dicalcium germanate (P63mc, no. 186) was studied in DFT (PBEsol) (remark: doubtful), where its hole effective mass m_h* harmonically averaged over directions equals 1.869 m0.
Mg2CdZn5O8 (R3m, no. 160) (+0.75% biaxial strain parallel to (0001)) was studied in SevenNet-0 (machine-learned potential), where its mean atomic volume equals 13.0 A^3/atom.
Within DFT (PBE), caesium silver bismuth bromide (P4/mmm, no. 123) (P4/mmm ordered phase, 33% dissimilar pairs) is found to have a ΔE relative to the Fm-3m configuration of 52.44 meV/atom.
Within DFT (PBE), Ni4Zn (R-3m, no. 166) (-2.4% [0001] uniaxial strain) is found to have a ⟨ε_⊥⟩ of 0.691 %.
Na5LiSe6 (P-62m, no. 189) (P = 4.5 GPa) was studied in DFT-LDA, where its electronic DOS in a window of about ±0.4 eV centered on the Fermi energy equals 0.355 states/eV per atom.
Within MACE-MPA-0 (machine-learned potential), Li2ZnO2 (P21/c, no. 14) is found to have a G_Hill of 32.85 GPa, a Young's modulus E in the Hill approximation of 85.39 GPa, a Poisson's ratio from the Hill-averaged bulk and shear moduli of 0.300, a longitudinal sound velocity v_l (polycrystalline) of 5.847 km/s, an aggregate shear-wave velocity V_S of 3.127 km/s and a Debye temperature from elastic constants of 467.6 K.
Within TASK, gallium monoarsenide (-1% biaxial strain parallel to (110)) is found to have a CBM effective mass of 0.08 m0. In the lab, unstrained GaAs (zinc blende, F-43m) shows an electron mass of 0.067 m_e (0 K).
Cd2Mg2S3Se (Pmm2, no. 25) was studied in PET-MAD-S 1.6+D3(BJ) (machine-learned potential), where its formation energy from the elements equals -1.24 eV per atom.
HfZrTiTe6 (P3m1, no. 156) (+0.75% biaxial strain parallel to (0001)) was studied in PBE+D3(BJ), where its unit cell dimension a equals 3.844 Å, its c equals 19.38 Å, its crystallographic density D_x equals 7.251 g/cm^3, its average distance from each atom to its closest neighbor equals 2.841 Å, its smallest first-neighbour distance of hafnium equals 2.864 Å and its longest Hf–X distance (X = first-shell neighbor) equals 2.864 Å.
ordered Si0.5Ge0.375Sn0.125 (Pm, no. 6) was studied in RPBE (remark: doubtful: the gap is so narrow that the bands may be crossed or inverted), where its computed E_g^dir equals 0.157 eV.
Within SCAN, Pb3Zr2SnO9 (P4/mmm, no. 123) (P = 3 GPa) is found to have a mean atomic volume of 13.8 A^3/atom.
Ta2CSi (R-3m, no. 166) was studied in PET-MAD-S 1.6 (machine-learned potential) (remark: without LO-TO splitting), where its ω_max(Γ) equals 636 1/cm.
Fe5Co4Pd (P4/m, no. 83) (-0.8% [110] uniaxial strain) was studied in DFT (PBEsol), where its c equals 2.819 Å, its crystallographic density D_x equals 9.026 g/cm^3, its average distance from each atom to its closest neighbor equals 2.433 Å, its smallest first-neighbour distance of palladium equals 2.567 Å, its longest Pd–X distance (X = first-shell neighbor) equals 2.834 Å and its ⟨ε_⊥⟩ equals 0.359 %.
BaY2HfO6 (R32) was studied in DFT (PBEsol), where its mean atomic volume equals 15.0 A^3/atom.
Tl2FBr (P4/mmm, no. 123) was studied in DFT-LDA, where its CBM effective mass equals 0.35 m0.
Within DFT (PBE), PbMgSSe (P3m1) (remark: doubtful) is found to have an average electronic part of the relative permittivity of 10.09 and a n_avg (long-wavelength limit, mean over directions) of 3.176.